Calculated properties

Calculations on monoclinic HfTe<sub>3</sub> in P2<sub>1</sub>/m with r2SCAN+rVV10 yield a nearest-neighbour Te–Te distance of 2.83 Å and a shortest Hf–Te bond length of 2.93 Å. Calculations on rock-salt CdS with r²SCAN yield a shortest Cd–S bond length of 2.73 Å. With r²SCAN, we obtain for hexagonal Hf<sub>2</sub>Al<sub>3</sub>C<sub>4</sub> in P6<sub>3</sub>/mmc a shortest Al–C bond length of 1.92 Å and a shortest Hf–C bond length of 2.30 Å. With r2SCAN+rVV10, we obtain for orthorhombic InGaSeS<sub>2</sub> in Cmc2<sub>1</sub> a shortest Ga–S bond length of 2.23 Å, a shortest Ga–Se bond length of 2.42 Å and a shortest In–S bond length of 2.56 Å. With r2SCAN+U, we obtain for MgFeSi2O6 in C2/c a shortest Si–O bond length of 1.59 Å, a shortest Mg–O bond length of 2.02 Å and a shortest Fe–O bond length of 2.06 Å. Calculations on hexagonal EuHg<sub>2</sub> in P6/mmm with r²SCAN yield a nearest-neighbour Hg–Hg distance of 2.88 Å and a shortest Eu–Hg bond length of 3.43 Å. With r²SCAN, we obtain for KGaP4O12 in C2/m a shortest P–O bond length of 1.47 Å, a shortest Ga–O bond length of 1.93 Å and a shortest K–O bond length of 2.75 Å. With r2SCAN+rVV10, we obtain for AlSbO3 in R-3 a shortest Al–O bond length of 1.89 Å and a shortest Sb–O bond length of 1.97 Å. Calculations on B1 AgBr with r²SCAN yield a shortest Ag–Br bond length of 2.89 Å. Calculations on GaAl3P4 in P-43m with r²SCAN yield a shortest Al–P bond length of 2.37 Å and a shortest Ga–P bond length of 2.37 Å. Calculations on triclinic Pd<sub>2</sub>CrO<sub>6</sub> in P-1 with r2SCAN+rVV10 yield a shortest Cr–O bond length of 1.90 Å and a shortest Pd–O bond length of 2.00 Å. Calculations on triclinic Na<sub>2</sub>Ni(SeO<sub>4</sub>)<sub>2</sub>·2H<sub>2</sub>O in P-1 with r2SCAN+U yield a shortest H–O bond length of 0.98 Å, a shortest Se–O bond length of 1.62 Å, a shortest Ni–O bond length of 2.01 Å and a shortest Na–O bond length of 2.35 Å. With r2SCAN+rVV10, we obtain for orthorhombic BaDy<sub>2</sub>S<sub>4</sub> in Pnma a shortest Dy–S bond length of 2.69 Å and a shortest Ba–S bond length of 3.18 Å. Calculations on orthorhombic BiRuO<sub>4</sub> in Cmcm with r²SCAN yield a shortest Ru–O bond length of 1.86 Å and a shortest Bi–O bond length of 2.27 Å. With r²SCAN, we obtain for NdCuSe2 in P21/c a shortest Cu–Se bond length of 2.45 Å and a shortest Nd–Se bond length of 2.94 Å. With r²SCAN, we obtain for tetragonal Cu<sub>3</sub>AsO<sub>4</sub> in I-42m a shortest As–O bond length of 1.72 Å and a shortest Cu–O bond length of 2.08 Å.